Computed values

According to r²SCAN, ordered Hg₀.₅Zn₀.₅Se (space group No. 186) (with the lattice vectors of HgZnS₂) has a mean nearest-neighbour distance of 2.394 Å and an avg. NN distance at the Se site (4 neighbors) of 2.456 Å. According to GGA-PBE, an ultrathin sheet of yttrium(III) selenide (Y₂Se₃) (with the lattice vectors of Bi₂Se₃) has a mean nearest-neighbour distance of 2.822 Å, a geometric thickness (center to center of the outermost atoms) of 6.418 Å and an avg. NN distance at the Y site (6 neighbors) of 2.909 Å. According to GGA-PBEsol, CoFeO₂ (space group No. 123) (+1.5% (001) biaxial strain, out-of-plane dimension fixed) (remark: not the ground state) has a mean nearest-neighbour distance of 2.094 Å, a smallest first-neighbour distance of iron of 2.094 Å and a longest center-to-vertex distance in the Fe coordination polyhedron of 2.146 Å. At the GGA-PBE level, a sheet of GaS shows a mean nearest-neighbour distance of 2.375 Å, a geometric thickness (center to center of the outermost atoms) of 5.144 Å, a cell length a of 3.662 Å, a lattice parameter b of 21.75 Å and an avg. NN distance at the S site (3 neighbors) of 2.382 Å. According to GGA-PBEsol, Hg₅CdTe₆ (space group No. 157) ([11̄00]–[0001] shear strain: +2.25%) has a mean nearest-neighbour distance of 2.817 Å, a smallest first-neighbour distance of mercury of 2.817 Å and a longest center-to-vertex distance in the Hg coordination polyhedron of 2.828 Å. At the GGA-PBE level, ordered In₀.₇₅Al₀.₂₅N (space group No. 6) (with the lattice vectors of Ga₃AlN₄) shows a mean nearest-neighbour distance of 1.888 Å and an avg. NN distance at the In site (4 neighbors) of 2.015 Å. According to r²SCAN, AgLaO₂ (space group No. 166) (with the lattice vectors of LuAgO₂) has a mean nearest-neighbour distance of 2.037 Å and an avg. NN distance at the La site (6 neighbors) of 2.287 Å. According to rev-vdW-DF2, PbZnS2 (space group P-6m2) (on the lattice of SnZnS2) has a mean nearest-neighbour distance of 2.451 Å and an avg. NN distance at the Pb site (3 neighbors) of 2.679 Å. At the GGA-PBEsol level, Ru₃Mn₃AsP₂ (space group No. 174) (with the lattice vectors of Mn₃Ni₃AsP₂) shows a mean nearest-neighbour distance of 2.271 Å and an avg. NN distance at the Ru site (4 neighbors) of 2.252 Å. At the DFT-LDA level, ordered In₀.₅Al₀.₅P₀.₅As₀.₅ (space group No. 6) (with the lattice vectors of InAlPSb) shows a mean nearest-neighbour distance of 2.523 Å and an avg. NN distance at the As site (4 neighbors) of 2.610 Å. At the GGA-PBE level, C15 TaV2 (space group Fd-3m) (+3.6% biaxial strain in the (001) plane, other dimensions held) shows a mean nearest-neighbour distance of 2.704 Å, a smallest first-neighbour distance of tantalum of 2.977 Å and a longest center-to-vertex distance in the Ta coordination polyhedron of 3.163 Å. At the GGA-PBEsol level, FeCoNi2 (space group Pmm2) (+2.4% biaxial strain in the (010) plane, other dimensions held) shows a mean nearest-neighbour distance of 2.486 Å, a smallest first-neighbour distance of cobalt of 2.476 Å and a longest center-to-vertex distance in the Co coordination polyhedron of 2.528 Å.